First-principles data

Compound & Space group & Functional & Shear elastic modulus [GPa] & Elastic modulus (E) [GPa] & Poisson's ratio & Calculated density [g cm⁻³] & Incompressibility K [GPa] & Universal elastic anisotropy index & observed \\
\hline
Nb$_3$Co$_4$B$_7$ & Cmcm & r²SCAN & 188 & 467 & 0.24 & 7.62 & 297 & 0.17 & - \\
Ca$_5$PdAg$_4$ & P4/mmm & r²SCAN & 19.1 & 49.9 & 0.31 & 5.06 & 43.9 & 0.10 & - \\
Sr$_2$Pt$_6$SiSb & C2/m & r²SCAN & 37.9 & 102 & 0.34 & 11.5 & 103 & 0.65 & - \\
CrNi$_2$Ir & P4/mmm & r²SCAN & 126 & 318 & 0.26 & 12.5 & 224 & 0.57 & - \\
V$_5$MoRu$_2$ & I4/mmm & r²SCAN & 108 & 284 & 0.31 & 8.52 & 250 & 0.46 & - \\
SrAg$_6$As$_2$ & P4/mmm & r²SCAN & 22.9 & 62.3 & 0.36 & 8.15 & 72.7 & 0.35 & - \\
Sc$_3$GaO & P6$_3$/mmc & r²SCAN & 60.8 & 150 & 0.23 & 4.41 & 92.3 & 0.46 & - \\
Sr$_2$Ca$_2$Pd$_3$ & C2/m & r²SCAN & 13.5 & 36.0 & 0.33 & 5.05 & 30.6 & 3.5 & - \\
Nb$_2$CuSi$_2$ & C2/m & r²SCAN & 100 & 258 & 0.28 & 7.00 & 197 & 0.21 & - \\
LaY$_2$Ni$_2$B$_2$N$_3$ & I4/mmm & r²SCAN & 93.3 & 237 & 0.27 & 6.43 & 169 & 0.24 & - \\
BiSb11 & Cm & r2SCAN+rVV10 & 24.7 & 60.9 & 0.23 & 6.88 & 34.2 & 3.2 & - \\
Ca$_2$CuGe$_3$ & P6/mmm & r²SCAN & 45.2 & 109 & 0.21 & 4.67 & 58.9 & 0.80 & - \\
ScRhIrSn & I$\bar{4}$m2 & r²SCAN & 91.6 & 236 & 0.29 & 11.6 & 187 & 0.25 & - \\
Ba$_3$SrAs$_2$N & Immm & r2SCAN+rVV10 & 22.9 & 57.7 & 0.26 & 5.06 & 39.3 & 0.31 & - \\
V$_3$CoN & Cmcm & r²SCAN & 111 & 288 & 0.30 & 6.78 & 237 & 0.25 & - \\
Sc$_4$Ni$_3$Pt & R$\bar{3}$m & r²SCAN & 47.5 & 126 & 0.33 & 7.08 & 124 & 0.05 & - \\
Sc(HPO4)(H2PO4)·H2O & P21/c & r²SCAN & 21.0 & 50.5 & 0.20 & 2.41 & 24.4 & 1.4 & - \\
C14 MgIr$_2$ & - & r²SCAN & 64.0 & 175 & 0.37 & 14 & 217 & 1.2 & - \\
Sc6Ni7Zn16 & Fm-3m & r²SCAN & 49.6 & 131 & 0.32 & 6.80 & 118 & 1.8 & - \\
CaSeO$_3$ & P2$_1$/c & r2SCAN+rVV10 & 15.3 & 39.2 & 0.28 & 3.42 & 23.1 & 2.5 & - \\
ordered BaZnGe$_{0.5}$Si$_{0.5}$ & P4mm & r²SCAN & 24.6 & 59.5 & 0.21 & 5.37 & 33.1 & 0.77 & - \\
Sr$_3$Au$_4$Bi$_2$ & C2/m & r2SCAN+rVV10 & 23.4 & 61.2 & 0.31 & 9.78 & 47.5 & 0.61 & - \\
Y$_2$Ni$_2$Ga & Immm & r²SCAN & 36.2 & 96.7 & 0.34 & 6.60 & 98.2 & 0.68 & - \\
monoclinic Na$_3$VF$_6$ & - & r2SCAN+U & 26.3 & 67.7 & 0.29 & 3.15 & 52.3 & 0.29 & density 3.09 g/cm³ (cryolite, powder) \\